Calculated properties

crystal & symmetry & theory & density of states within about 0.2 eV of the Fermi energy [states/eV per atom] & ⟨v$_{F}$⟩ [10⁵ m/s] \\
\hline
L11 CuPt & R-3m, #166 & r²SCAN & 0.387 & 8.027 \\